Calculations on NZn4 (Pm-3m) with r²SCAN yield an average DOS within approximately ±0.4 eV of the Fermi level of 0.303 states/eV per atom and a max. Γ phonon freq. (computed cell) of 429.2 cm⁻¹.

Calculations on Ca3Lu2Ni6Y (Cmmm) (cell parameters taken from Ca3YLu2Rh6) with r²SCAN yield an average DOS within approximately ±0.4 eV of the Fermi level of 0.594 states/eV per atom.

Calculations on GeRu3SiZn (I4/mmm) with vdW-DF-cx yield an average DOS within approximately ±0.4 eV of the Fermi level of 0.616 states/eV per atom.

Calculations on Au5Mo (C2/m) with LDA yield an average DOS within approximately ±0.4 eV of the Fermi level of 0.699 states/eV per atom, a spin polarization around the Fermi energy of 6.55 % and a largest single-site spin moment (m_max) of 0.361 Bohr magnetons.

Calculations on Co6Sn3TiZr2 (Immm) with BEEF-vdW yield an average DOS within approximately ±0.4 eV of the Fermi level of 0.386 states/eV per atom, a spin polarization around the Fermi energy of 30.78 %, a largest single-site spin moment (m_max) of 1.097 Bohr magnetons and an energy relative to the composition-weighted average of ZrCo2Sn and TiCo2Sn in their Fm-3m forms of 6.906 meV/atom.

Calculations on RuSbAs (P21/c) with optB88-vdW yield an average DOS within approximately ±0.4 eV of the Fermi level of 0.702 states/eV per atom.

Calculations on As2GaIn (P4/nmm) with HISS (remark: doubtful) yield an average DOS within approximately ±0.4 eV of the Fermi level of 0.300 states/eV per atom.

With AM05, we obtain for C2Ti3V (R-3m) an average DOS within approximately ±0.4 eV of the Fermi level of 0.672 states/eV per atom.

With r²SCAN, we obtain for Au3GaSr2 (Pmm2) an average DOS within approximately ±0.4 eV of the Fermi level of 0.498 states/eV per atom.

Calculations on Al6Co4NbTa (I4/mmm) (biaxially strained by +0.5% in the (100) plane) with BEEF-vdW yield an average DOS within approximately ±0.4 eV of the Fermi level of 0.544 states/eV per atom, a strain energy of 0.527 meV/atom and an average in-plane stress (tensile positive) of 1.421 GPa.

Calculations on N6Ta3TiV2 (P-6) with HSE06 yield an average DOS within approximately ±0.4 eV of the Fermi level of 0.128 states/eV per atom.

With LDA, we obtain for Ge2Hf3SiZr3 (P-62m) an average DOS within approximately ±0.4 eV of the Fermi level of 0.671 states/eV per atom.

Calculations on CoCuNi2 (P2/m) with PBEsol yield an average DOS within approximately ±0.4 eV of the Fermi level of 1.295 states/eV per atom, a spin polarization around the Fermi energy of -55.57 %, a polycrystalline shear modulus in the Voigt-Reuss-Hill approximation of 94.78 GPa, a VRH Young's modulus of 248.1 GPa, a max. Γ phonon freq. (computed cell) of 307.2 cm⁻¹ and a largest single-site spin moment (m_max) of 1.699 Bohr magnetons.

Calculations on As5P3 (P3m1) with rVV10 yield an average DOS within approximately ±0.4 eV of the Fermi level of 0.160 states/eV per atom, a polycrystalline shear modulus in the Voigt-Reuss-Hill approximation of 19.02 GPa, a VRH Young's modulus of 47.08 GPa, a max. Γ phonon freq. (computed cell) of 373.0 cm⁻¹, a ΔH_mix from the P-3m1 end members P and As of 31.71 meV/atom and a polycrystalline Poisson's ratio ν (Hill average) of 0.238.

Calculations on La2Ni2Zn (C2/m) with AM05 yield an average DOS within approximately ±0.4 eV of the Fermi level of 0.794 states/eV per atom.

Calculations on CN5Zr6 (R32) (cell parameters taken from Nb6CN5) with r²SCAN yield an average DOS within approximately ±0.4 eV of the Fermi level of 0.499 states/eV per atom.